{"compound": "ordered Cd0.25Zn0.75Se", "space_group": "P-43m", "system": "Se-site Sb", "method": "the study of a defect (r2SCAN, against HSE06's band edges, with one trapped carrier's self-interaction removed)", "E_f(defect) at EF = (EV + EC)/2 for the most favorable chemical potentials [eV]": 1.27}